DFT results

With r2SCAN, we obtain for ScNi2B2C [Cmcm] a net magnetization of 0.00 μB/atom.
Calculations on Sb₂As [P3̄m1] with r2SCAN+rVV10 yield a spin polarization of the current (negative for minority spin) of 0.00 %, an rms Fermi velocity of 15.86 10⁵ m/s, an ωp,min over all directions of 10.47 eV, a resistivity scaling figure of merit ρ0 × λ of 7.1 10⁻¹⁶ Ω m², a ρ0λ along the optimal transport axis of 7.1 10⁻¹⁶ Ω m² and a (ρλ)_max (worst axis) of 7.1 10⁻¹⁶ Ω m².
Calculations on LiZnInAsP [P3m1] with r2SCAN yield an electronic dielectric permittivity εel (r2SCAN meta-GGA) of 11.10.
With PBEsol, we obtain for ScMgAu₂ [Fm3̄m] an electrical resistivity of a square nanowire 8 nm wide at 300 K of 18.3 μΩ-cm.
With PBEsol, we obtain for the (0001) surface of LuScVMoC4 [P-6m2] a surface energy per unit area of 2.48 J/m².
Calculations on BaThP₂ [R3̄m] with r2SCAN yield a net magnetization of 0.00 μB/atom.
With r2SCAN, we obtain for Dy₁₂Pb₄B₃C [Im3̄m] an E_form of -0.59 eV per atom.
Calculations on the (011) surface of Zr2Co2SnTe [Pmc21] with r2SCAN+rVV10 yield a surface energy per unit area of 1.43 J/m².
Calculations on chalcopyrite ZnGeSb₂ with r2SCANh yield a net magnetization of 0.00 μB/atom.
With HSE06+D3, we obtain for rock-salt CaSe a volume of 24.8 Å^3/atom.
Calculations on the (011̄2) surface of CrNiSb₂ [P3̄m1] with r2SCAN yield a WF of 4.54 eV.
With r2SCAN+U, we obtain for Cu₄MgTa₃O₁₂ [R3] a maximum magnetic moment on an individual atom of 0.69 μ_B, a μ_0M_s of 0.00 T and an E(lowest non-FM order) − E(FM) of -6 meV per magnetic atom.
With r2SCAN, we obtain for Ta4Os2C [Fd-3m] a net magnetization of 0.00 μB/atom.
Calculations on Ti2N2F [C2/c] with r2SCAN+DMFT at 600 K with no U on the anions, paramagnetic, from the conductivity under 0.5 eV yield a DMFT plasma frequency from the optical conductivity below 0.5 eV of 2.26 eV.
Calculations on the (110) surface of chalcopyrite MgSiP₂ with r2SCAN yield an E_vac − E_VBM of 5.65 eV.
Calculations on Rh₂B [P6₃/mmc] with r2SCAN yield a volume of 11.5 Å^3/atom.